Simulation summary

| Formula | Case | Method | Remark | Result |
|---|---|---|---|---|
| amorphous Si$_{3}$N$_{4}$ surface with 4.3 NH$_{2}$ nm⁻² and 4.3 NH nm⁻² | reaction [C2H4S2]H* + HfCl4 → [C2H4S2]HfCl3* + HCl at a full inhibitor layer of 1,2-ethanedithiol (bound by ethanedithiol + NH2* → C2H5S2* + NH3; 3.4 per nm²), less one molecule per cell,, A = 1.16 nm², P = 10 Pa | transition-state theory on HSE06-D3(BJ)//r2SCAN+rVV10 | not checked against measurements; a lower path may exist; its edge-sharing tetrahedra may be unusually reactive; one patch of a glass that a learned potential made; the reference layer relaxed to a lower form; the slab has a lower form; with estimated vibrations | k$_{B}$ T² d ln k/dT for the reaction from the adsorbed state at 250 °C 1.64 eV; log k (base 10, k in s⁻¹) for the surface reaction from the adsorbed state at 250 °C -2.7; decadic logarithm of the reverse reaction rate constant, k in s⁻¹, at 250 °C 9.4; log10 of the probability of reaction per gas-surface collision at 250 °C -5.9 |
| Ru(0001)-(2×2)-O (0.25 ML, hcp sites) | reaction BuSH → SBu* + H* (by S-H scission, on the surface's metal atoms; BuSH = butanethiol), A = 1.01 nm², P = 10 Pa | transition-state theory on r2SCAN+rVV10 | this method missed its lab check on sticking probabilities; with estimated vibrations | k$_{B}$ T² d ln k/dT for the reaction from the adsorbed state at 250 °C 0.43 eV; log10(A / s⁻¹) for the reaction from the adsorbed state at 250 °C 13.1; log k (base 10, k in s⁻¹) for the surface reaction from the adsorbed state at 250 °C 8.9; decadic logarithm of the reverse reaction rate constant, k in s⁻¹, at 250 °C 1.7; log10 of the probability of reaction per gas-surface collision at 250 °C 0.0 |
| amorphous SiO$_{2}$ with a methylated surface, used as a model of SiOCH, having 2.8 Si-CH$_{3}$ and 1.4 OH per square nanometer | reaction O-H* + SiMe2(C2H4CF3)(NMe2) → O-SiMe2(C2H4CF3)* + HNMe2 (SiMe2(C2H4CF3)(NMe2) = (dimethylamino)dimethyl(3,3,3-trifluoropropyl)silane), A = 1.45 nm², P = 10 Pa | transition-state theory on r2SCAN+rVV10 | this method missed its lab check on sticking probabilities; one patch of a glass that a learned potential made; the slab may have a lower form | k$_{B}$ T² d ln k/dT for the reaction from the adsorbed state at 250 °C 0.55 eV; log10(A / s⁻¹) for the reaction from the adsorbed state at 250 °C 11.3; log k (base 10, k in s⁻¹) for the surface reaction from the adsorbed state at 250 °C 6.0; decadic logarithm of the reverse reaction rate constant, k in s⁻¹, at 250 °C -1.3; log10 of the probability of reaction per gas-surface collision at 250 °C -4.8 |
| pristine W(110) | reaction IiPr → C9H15N2* + H* (by C-H scission; IiPr = 1,3-diisopropylimidazol-2-ylidene), A = 1.13 nm², P = 10 Pa | transition-state theory on optB88-vdW//r2SCAN+rVV10 | r2SCAN+rVV10 missed its lab check on sticking probabilities | k$_{B}$ T² d ln k/dT for the reaction from the adsorbed state at 250 °C 0.46 eV; log k (base 10, k in s⁻¹) for the surface reaction from the adsorbed state at 250 °C 8.2; decadic logarithm of the reverse reaction rate constant, k in s⁻¹, at 250 °C 4.3; log10 of the probability of reaction per gas-surface collision at 250 °C 0.0 |
| bare Cu(111) | reaction Ru(tmm)(CO)3 → Ru(tmm)(CO)2* + CO* (Ru(tmm)(CO)3 = tricarbonyl(trimethylenemethane)ruthenium) at a full inhibitor layer of benzenethiol (bound by PhSH → C6H5S* + ½ H2; 5.4 per nm²), 1.48 nm² cell, gas at 10 Pa | transition-state theory on rev-vdW-DF2//r2SCAN+rVV10 | not checked against measurements; a surface atom is drawn up, over an unknown barrier; from a constrained structure, not a true saddle; with estimated vibrations | k$_{B}$ T² d ln k/dT for the reaction from the adsorbed state at 250 °C 2.84 eV; log k (base 10, k in s⁻¹) for the surface reaction from the adsorbed state at 250 °C -14.3; log10 of the probability of reaction per gas-surface collision at 250 °C -29.4 |
| amorphous HfO2 with 6.7 OH per nm² | reaction O-H* + hexyne → O-(hexyne·H)* (hexyne = 3-hexyne), 1.19 nm² cell, gas at 10 Pa | transition-state theory on ωB97M-V//r2SCAN+rVV10 | r2SCAN+rVV10 missed its lab check on sticking probabilities; a lower path may exist; one patch of a glass that a learned potential made | k$_{B}$ T² d ln k/dT for the reaction from the adsorbed state at 250 °C 1.93 eV; log k (base 10, k in s⁻¹) for the surface reaction from the adsorbed state at 250 °C -7.8; decadic logarithm of the reverse reaction rate constant, k in s⁻¹, at 250 °C -13.4; log10 of the probability of reaction per gas-surface collision at 250 °C -15.8 |
| clean TiN(100) | reaction Ru(EtCp)2 → C14H17Ru* + H* (by C-H scission, on the surface's metal atoms; Ru(EtCp)2 = bis(ethylcyclopentadienyl)ruthenium) at a full inhibitor layer of butanal (bound by butanal → C4H7O* + ½ H2; 5.6 per nm²), less one molecule per cell,, A = 1.78 nm², P = 10 Pa | transition-state theory on r2SCAN+rVV10 | not checked against measurements; a higher saddle may lie on the way; an unconfirmed saddle; with estimated vibrations | k$_{B}$ T² d ln k/dT for the reaction from the adsorbed state at 250 °C 2.07 eV; log10(A / s⁻¹) for the reaction from the adsorbed state at 250 °C 13.5; log k (base 10, k in s⁻¹) for the surface reaction from the adsorbed state at 250 °C -6.4; log10 of the probability of reaction per gas-surface collision at 250 °C -19.8 |
| a-Al$_{2}$O$_{3}$ with a surface OH coverage of 7.2 per nm² | reaction [C2H5O]* + Mo(cht)(CO)3 → [C2H5O]Mo(cht)(CO)2* + CO (Mo(cht)(CO)3 = tricarbonyl(cycloheptatriene)molybdenum) at a full inhibitor layer of ethanol (bound by EtOH + OH* → C2H5O* + H2O; 5.4 per nm²), less one molecule per cell,, A = 1.11 nm², P = 10 Pa | transition-state theory on rev-vdW-DF2//r2SCAN+rVV10 | not checked against measurements; a spectator ligand has slipped on or left its metal; from a constrained structure, not a true saddle; one patch of a glass that a learned potential made; the slab has a lower form; with estimated vibrations | k$_{B}$ T² d ln k/dT for the reaction from the adsorbed state at 250 °C 1.58 eV; log k (base 10, k in s⁻¹) for the surface reaction from the adsorbed state at 250 °C -2.1; decadic logarithm of the reverse reaction rate constant, k in s⁻¹, at 250 °C 9.7; log10 of the probability of reaction per gas-surface collision at 250 °C -13.7 |
| amorphous WO$_{3}$, OH coverage 4.1 nm⁻² (native WOx model) | reaction [C4H9S]* + MoO2Cl2 → Cl* + [C4H9S]MoO2Cl at a full inhibitor layer of butanethiol (bound by BuSH + OH* → C4H9S* + H2O; 4.1 per nm²), less one molecule per cell,, A = 1.46 nm², P = 10 Pa | transition-state theory on r2SCAN+rVV10 | not checked against measurements; from a constrained structure, not a true saddle; one patch of a glass that a learned potential made; with estimated vibrations | k$_{B}$ T² d ln k/dT for the reaction from the adsorbed state at 400 °C 1.08 eV; log10(A / s⁻¹) for the reaction from the adsorbed state at 400 °C 13.2; log k (base 10, k in s⁻¹) for the surface reaction from the adsorbed state at 400 °C 5.1; log10 of the probability of reaction per gas-surface collision at 400 °C -6.6 |